Simulation summary

Task: estimate the GGA-PBEsol result for Mg8SeTe7 [Pmm2, #25].
Answer: heat of formation -0.87 eV/atom

Q: What does HISS give for the (110) surface of Ir2Ni [Immm] (13.0 Å film)?
A: The calculated band gap is 0.00 eV.

Task: estimate the DSH result for TeSeO4 [Ima2, #46].
Answer: onset energy of strong light absorption (abs. coeff. 10/μm) 5.051 eV, reflectivity at 589 nm 11.52 %, n at 589 nm 2.027, extinction coefficient at 589 nm 0.000, n at 193 nm 2.238 and extinction coefficient at 193 nm 1.030

Task: estimate the MACE-MPA-0 (machine-learned potential) result for Zn5Pd2 [P4/mbm, #127].
Answer: heat of formation -0.34 eV/atom

Task: estimate the HSE result for the neutral nitrogen vacancy (next to 2 V and 4 W) in W3VN4 [Pmm2, #25] (32-atom host supercell, chemical potentials taken from the elemental phases) (remark: doubtful: it includes the strain energy of another functional's geometry).
Answer: formation enthalpy 0.27 eV

Q: What does HSE give for an antimony atom occupying a selenium lattice site (site 2 of 2) in a sheet of Mo4S5Se2Te (1 out of 8)?
A: The calculated E_LUMO − E_HOMO is 0.610 eV, the total spin moment m_s of the cell is 1 μ_B and the maximum spin magnetic moment on a single atom is 0.260 μ_B.

Q: What does HISS+SOC give for a sheet of MoWS2Se2 [P2/m, #10] (1L) (remark: doubtful)?
A: The ionization potential (IP) is 6.30 eV.

Task: estimate the HSE result for a neutral C interstitial in V15Ru [Pm-3m] (32-atom cell).
Answer: N(E) within ~0.4 eV of E_F 0.975 states/eV per atom

Q: What does r²SCAN give for Nb6Mo5Ru [Immm]?
A: The heat of formation is -0.19 eV/atom.

Q: What does r²SCAN give for the neutral gold vacancy (next to 4 In and 4 Sn) in Sn2In4Au3 [I-4m2, #119] (45-atom host supercell)?
A: The N(E) within ~0.4 eV of E_F is 0.357 states/eV per atom.

Task: estimate the HSE result for a neutral Zr vacancy (site 4 of 4) in ScZr4Ni5Sn5 [R3m] (45-atom cell).
Answer: N(E) within ~0.4 eV of E_F 0.374 states/eV per atom

Task: estimate the GGA-PBEsol result for rutile VO2 [P42/mnm].
Answer: N(E) within ~0.4 eV of E_F 0.540 states/eV per atom, degree of spin polarisation around E_F 70.13 % and maximum spin magnetic moment on a single atom 0.858 μ_B